| Compound | Symmetry | System | Method | Remark | Carbon-13 contact hyperfine coupling [MHz] | Dipolar ¹³C hyperfine coupling constant T (A∥ = a_iso + 2T) [MHz] | Atomic spin population (Voronoi partitioning) [electrons] |
|---|---|---|---|---|---|---|---|
| 4H-silicon carbide | P6_3mc | vacancy–P defect pair (V_C–P_C), 4H polytype, charge 0, spin 1/2, on the hexagonal site of C and the quasi-cubic site of C, about Cs symmetry, nucleus: C with 4 Si at 1.86 to 1.90 Å, 1.9 Å from the atom with the most spin, mean of 2 alike | DD-PBE0 on HSE06 geometries | this charge is never the stable one | 4.91 | 1.66 | 0.015 |